* wurtzite ZnO, Tc-for-Zn substitution, in its lowest form at each charge: DD-r2SCAN (remark: the spin is unsure; not checked against measurements) transition level above valence band (+2/+1) 2.04 eV, pressure coefficient of the transition level's height above the valence band (+2/+1) -2 meV/GPa, pressure coefficient of the transition level's depth below the conduction band (+2/+1) 17 meV/GPa
* normal spinel magnesium aluminium oxide, point defect Mn_{Mg}: r2SCAN Bader charge of the Mn atom (defect charge +3) 2.02 e, Bader charge of the Mn atom (defect charge +2) 1.92 e, Bader charge of the Mn atom (defect charge +1) 1.77 e, Bader charge of the Mn atom (defect charge 0) 1.46 e
* OH-terminated amorphous HfO₂ (6.7 OH nm⁻²), Zr atom (in C6H18N3Zr; bonded to 3 N, and to 3 O of the surface) of the adsorbed product of the step O-H* + Zr(NMe2)4 → O-Zr(NMe2)3* + HNMe2, surface concentration Γ = 0.84 nm⁻²: r2SCAN on r2SCAN+rVV10 geometries (remark: one small patch, and a learned potential made the glass; the product may have lower forms) Bader charge of Zr (ground state) 2.46 e, Bader charge of Zr (with the core hole, counting its charge) 2.40 e, adsorbate's gain of Bader electrons with the core hole (which overstates the charge transfer) 0.27
* hexagonal SiC (carborundum) (space group P6₃mc), wurtzite-type, stretched along [10-10] with transverse and shear stresses relaxed to zero: RPBE (remark: not checked against measurements) engineering tensile strain at the peak stress 17.5 %
* in-diffusion of N at ferromagnetic Ni(111), 4.2 at./nm² of adsorbed N (2 per simulation cell), weakest-bound atom migrating from the shallower (≤ 2.15 Å) to the deeper (2.15–4.3 Å) subsurface region, most stable site in each, others as surface spectators: r2SCAN+rVV10 on rescaled rev-vdW-DF2 geometries (remark: not checked against measurements; not the effective barrier, as the route passes a lower minimum that would trap the atom) energy of the saddle point relative to the starting site (without zero-point energy) 2.03 eV
* β-gallium sesquioxide (space group C2/m), point defect Se_{O}, 4-coordinate O site, mean O–Ga bond length 2.01 Å, spin-only moments 1 μB (charge +5) and 0 μB (charge +4): r2SCAN (remark: it has rearranged away from the named sites; one charge is never the lowest (negative U); an unsure charge correction; one charge would lose its carrier to a band; this method missed its lab check) transition level above valence band (+5/+4) -0.21 eV, transition level below conduction band (+5/+4) 3.23 eV
* beta-trisilicon tetranitride, Si_{N}-Ge_{Si} associate, charge-state-specific ground-state geometry: r2SCAN (remark: not checked against measurements) lowest principal value of the elastic dipole (positive if it expands the crystal) (charge -1, Fermi level at the valence band top) 4.0 eV, middle principal value of the elastic dipole (positive if it expands the crystal) (charge -1, Fermi level at the valence band top) 24.3 eV, highest principal value of the elastic dipole (positive if it expands the crystal) (charge -1, Fermi level at the valence band top) 32.8 eV
* product complex of the gas-phase protolysis Rh(EtCp)(CO)2 + CH3SH → Rh(CH3S)(CO)2 + EtCpH, singlet; EtCpH: 1-ethylcyclopentadiene: ωB97X-D3(BJ) H-C distance (bond that the reaction forms) 1.10 Å, H-C Mayer bond order (bond that the reaction forms) 0.92
* aqueous conversion of [Ce(H2PO4)2(H2O)7]²⁺ (tricapped trigonal prismatic, singlet, ligand bound by 2 phosphoryl O, protonated at phosphoryl O ×4) to [Ce(H2PO4)2(H2O)6]²⁺ (square antiprismatic, singlet, ligand bound by 2 phosphoryl O, protonated at phosphoryl O ×4), balanced by liquid water; ligand, in any protonation state: phosphate: ωB97M-V/SMD//B3LYP-D4 with no outer waters (remark: not checked against measurements) standard Gibbs energy change at 25 °C -9.4 kJ/mol
* zinc-blende GaSb (space group F-43m), Cr on Ga's site, in its lowest form at each charge: r2SCAN (remark: not checked against measurements) lowest principal value of the elastic dipole (positive if it expands the crystal) (charge -1, Fermi level at the valence band top) -2.3 eV, middle principal value of the elastic dipole (positive if it expands the crystal) (charge -1, Fermi level at the valence band top) 2.4 eV, highest principal value of the elastic dipole (positive if it expands the crystal) (charge -1, Fermi level at the valence band top) 2.4 eV
* cubic Al₄Sb₃As (space group P-43m), point defect Te_{As}, chemically ordered alloy: DD-RSH-CAM (remark: a further charge may be stable; this method missed its lab check) highest stable charge 1 e, lowest stable charge 0.00 e
* aqueous cleavage of the Si-B bond of SiH2(OH)-BH3⁻ (a cluster model of boron-doped silicon) by OH⁻ with N(CH3)4⁺, 1 M pre-complexed etchant, +3 explicit H2O, direct reaction, no adduct formed: ωB97M-V/SMD//B3LYP-D4 (remark: this method missed its lab check) electronic energy of the reactant complex relative to the separated reactants -47.9 kJ/mol, electronic energy of the first transition state relative to the separated reactants (H transfer) 92.1 kJ/mol, electronic energy of the intermediate relative to the separated reactants (with the bond whole) 0.5 kJ/mol, electronic energy of the second transition state relative to the separated reactants (Si-O forms, Si-B breaks and 2 H transfers) 59.2 kJ/mol, electronic energy of the product complex relative to the separated reactants -161.6 kJ/mol
* MoS₂, 6 layers, stacked AbA BcB AbA CaC BcB CaC, stacking notation starts at the bottom, capitals mark anions: rev-vdW-DF2 (remark: not checked against measurements) spacing between the facing atomic planes of layers 1 and 2 (from the bottom) 3.016 Å, spacing between the facing atomic planes of layers 2 and 3 (from the bottom) 3.015 Å, spacing between the facing atomic planes of layers 3 and 4 (from the bottom) 3.015 Å, spacing between the facing atomic planes of layers 4 and 5 (from the bottom) 3.016 Å, spacing between the facing atomic planes of layers 5 and 6 (from the bottom) 3.017 Å
* zincblende gallium monoarsenide, point defect F_{As}, net charge +2, off-centre F in the optimised geometry: r2SCAN + T-matrix (remark: not checked against measurements; the defect's scattering is probably a little low; a charged defect's resonance can depend on the cell's size) lowest resonant phonon-scattering frequency (sharp or broad, from the scattering phase shifts) 3.8 THz
* amorphous In-Ga-Zn oxide (In:Ga:Zn = 1:4:1), O atom (bonded to 1 In, 1 Ga and 1 Zn at 1.83 to 2.05 Å), defect-free, quenched sample 5: LAK on r2SCAN geometries (remark: such values missed their lab check; a learned potential made the glass) quadrupole coupling C_Q of ¹⁷O 3.64 MHz
* chlorine-on-oxygen substitutional defect in amorphous indium-gallium-zinc oxide (In:Ga:Zn molar ratio of 10:1:1), first shell of the O site before the defect is introduced: Ga at 1.84 Å, In at 2.04 and 2.14 Å: HSE06 (remark: a learned potential made the glass; not checked against measurements; one site in one model; includes a lasting rearrangement of the glass) Fermi level, counted upwards from the conduction band minimum, at which the ion takes two electrons and parts into a neutral O vacancy and a distant ion (charge +1) 0.38 eV
* Ga dangling bond (backed by three N) with added NH2 near the interface of Al2SiO5 on GaN(0001), 0.8 Å deep in GaN, interface 1, Ga-face (0001) GaN/Al₂SiO₅: r2SCAN (remark: one site in one model; one charge is only metastable; a lower structure may be missing; the passivant also bonds to other atoms; its depth differs with its charge; the same calculation in HSE06 missed its lab check) transition level above valence band of GaN (+1/0) -0.10 eV
* cubic Ni₃Al (trinickel aluminide) (space group Pm-3m), O atoms randomly occupying interstitial sites, 12.0 defects per 100 lattice sites, initialized ferromagnetically, no phonons, orientationally averaged: PBEsol + Kubo-Greenwood (remark: not checked against measurements; any ferromagnetism of this host is weak, and may not be real) residual resistivity of one spin channel alone (spin parallel to the starting moments) 340 μΩ cm, residual resistivity of one spin channel alone (spin antiparallel to the starting moments) 250 μΩ cm
* tetragonal MgZnSe₂ (space group P-4m2), point defect Ta_{Zn}, ordered structure, atoms exchanged with the bulk elements: HSE06 (remark: a hybrid suits this metal reservoir poorly; not checked against measurements) formation energy with Fermi level in mid gap 2.27 eV, most stable charge with Fermi level in mid gap 1 e, formation energy with Fermi level at valence band top (charge +3) -0.96 eV, formation energy with Fermi level at valence band top (charge +2) -0.41 eV, formation energy with Fermi level at valence band top (charge +1) 0.80 eV, formation energy with Fermi level at valence band top (charge 0) 3.54 eV
* a bilayer of BiTeI (I-Bi-Te from the bottom) on BiTeI (Te-Bi-I from the bottom) in AbC BcA stacking, sites lettered from the bottom, anions in capitals: rev-vdW-DF2 (remark: not checked against measurements) interlayer shear mode of rigid layers 10.0 cm-1, interlayer breathing mode of rigid layers 20.9 cm-1
* gas-phase protolysis of the iridium acetylacetonate Ir(acac)(CO)₂ by CH₃SH to give Ir(CH₃S)(CO)₂ + Hacac (enol), Hacac: acetylacetone (enol), acac: acetylacetonate: transition-state theory with Eckart tunneling on PW6B95-D3(BJ)//ωB97X-D3(BJ) (remark: the same calculation in ωB97M-V missed its lab check on rates; in ωB97M-V at 300 °C it's limited by the products' separation, so only an upper bound; part of the path wasn't followed, so the barrier may be higher) log10 of the rate constant in cm³ molecule⁻¹ s⁻¹ (100 °C, high-pressure limit) -21.6, log10 of the rate constant in cm³ molecule⁻¹ s⁻¹ (200 °C, high-pressure limit) -18.8, log10 of the rate constant in cm³ molecule⁻¹ s⁻¹ (300 °C, high-pressure limit) -17.4, log10 of the rate constant in cm³ molecule⁻¹ s⁻¹ (400 °C, high-pressure limit) -16.7
* C adatom on Al(100): r2SCAN+rVV10 distance to the nearest Al atom (at its lowest site) 2.04 Å, height above the clean surface's outermost atom (at its lowest site) 0.05 Å, magnitude of its Hirshfeld spin moment (at its lowest site) 0.00 μB
* amorphous indium zinc oxide with an atomic In:Zn ratio of 5:1, In atom (bonded to 5 O at 2.07 to 2.49 Å), defect-free quenched configuration #6: r2SCAN with semicore states (remark: such values missed their lab check, which had only other elements; a learned potential made the glass) quadrupole coupling C_Q of ¹¹⁵In 235 MHz
* amorphous In-Zn oxide (In:Zn = 1:1), In atom (bonded to 5 O; 2.90 Å from the defect) at interstitial H (charge -1; as a hydroxyl; nearest metals In at 2.6 Å, Zn at 2.6 Å, In at 2.6 Å, In at 2.9 Å and Zn at 2.9 Å): r2SCAN (remark: such values missed their lab check, which had only other elements; a learned potential made the glass; metals trap two of the electrons, and in HSE06 such forms are almost never as stable as charge +1; includes a lasting rearrangement of the glass) quadrupole coupling C_Q of ¹¹⁵In 369 MHz, field-gradient asymmetry η 0.16
* SiO₂/Si₀.₇₅Ge₀.₂₅(110) strained to Si, Si dangling bond (backed by three Si, a centre of the Pb family) near the interface, 0.9 Å into the Si0.75Ge0.25 from interface 1, total charge 0, reaction: Si-H + H2O → Si-OH + H2: HISS + transition-state theory with a kT/h prefactor (remark: one path at one site in one model; not checked against measurements) log10 of the zero-point-corrected forward rate per second (at 125 °C) -6.6, log10 of the zero-point-corrected forward rate per second (at 400 °C) 1.6, log10 of the zero-point-corrected reverse rate per second (at 125 °C) -13.0, log10 of the zero-point-corrected reverse rate per second (at 400 °C) -2.2
* trigonal W₂C (tungsten hemicarbide) (space group P-31m), F bound to the C vacancy, symmetry-distinct C site of lowest energy, 6 F–W and 1 F–C contacts: PBEsol on rescaled r2SCAN geometries (remark: not checked against measurements; includes the vacancy's move to another kind of site) binding energy of interstitial F to the vacancy (positive if they attract, without zero-point energy) -0.01 eV, binding energy of interstitial F to the vacancy (positive if they attract, with zero-point energy from r2SCAN) -0.02 eV
* carbon substituting for silicon at the coincidence interface of B20-structure CoSi(001) with body-centered cubic tantalum (110), 1 solute per 1.15 nm², 6:15 surface unit cell match, twist angle 1°, Ta strain 2.7% and -3.2%: r2SCAN (remark: not checked against measurements; an idealized interface, with no sites tried inside the Ta; r2SCAN probably overstates its magnetism; a lower structure may exist; a lower, rearranged form isn't counted; may not be fully relaxed; the host has moments that may be an artifact; the interface was relaxed in a higher electronic state) segregation energy from a substitutional site in bulk CoSi (negative if bound) (most stable site) -3.01 eV
* Me-amd adsorbed on Si-terminated NiSi2(111) precovered with 5.2 CH3 per nm², 1.15 nm² cell, Me-amd: N,N'-dimethylacetamidinate: rev-vdW-DF2 net Bader charge on the adsorbate -0.87 e, work function change on adsorption -1.03 eV, highest harmonic wavenumber of the adsorbate 3078 cm-1
* gaseous BiCl3, name: bismuth trichloride: binary-encounter-Bethe (BEB) theory on G0W0 levels//ωB97X-D3(BJ) (remark: not checked against measurements) electron energy at the peak of the ionization cross section 64 eV
* monoclinic zirconium(IV) oxide (space group P2₁/c), V_{O}-Nb_{Zr} associate, charge +2, spin 1/2, on the O site with 3 Zr at a mean 2.09 Å, about C1 symmetry, nucleus: Zr with 7 O at 2.05 to 2.28 Å, 3.4 Å from the atom with the most spin: HSE06 (remark: hardly checked against measurements for such a metal; the isotropic part lacks core polarization) axial ⁹¹Zr hyperfine coupling b (A∥ = a + 2b) -0.90 MHz
* 2H-aluminium nitride, Zn_{Al}-Mg_{Al} associate, charge +1, spin 3/2, about C1 symmetry, nucleus: Al with 4 N at 1.87 to 1.91 Å, 1.91 Å from the atom with the most spin: r2SCAN on HSE06 geometries (remark: the ground state is unsure; the isotropic part lacks core polarization) isotropic ²⁷Al hyperfine coupling a -6.73 MHz, axial ²⁷Al hyperfine coupling b (A∥ = a + 2b) 0.34 MHz
* surface-hydroxylated α-Al₂O₃(0001) with bridge-bonded OH at an areal density of 15.3 nm⁻², band of the antisymmetric C-H stretch of CH3 bonded to N (the lower in wavenumber of 2 such; 2 modes per cell) at the reacting site before the step O-H* + O-SiMe2(NMe2)* → (O)2SiMe2* + HNMe2 (earlier: SiMe2(NMe2)2 binds at O-H and loses NMe2 as HNMe2), cell area 1.4 nm²: r2SCAN+rVV10 (remark: not checked against measurements) infrared intensity (per cell, field normal to the surface) 20 km/mol